First-principles data

WTeS in Pnnm; r2SCAN+rVV10; calculated density: 8.71 g/cm³; decomposition energy (negative if stable): 31 meV/atom; atomisation energy per atom: 5.12 eV per atom
B2 PdAl; r2SCAN; calculated density: 7.80 g/cm³; atomisation energy per atom: 4.74 eV per atom; electronic density of states at the Fermi level N(EF): 0.297 per eV per atom; vs observed: density 7.812 g/cm³ (cubic, phase stable above 1128 K, X-ray)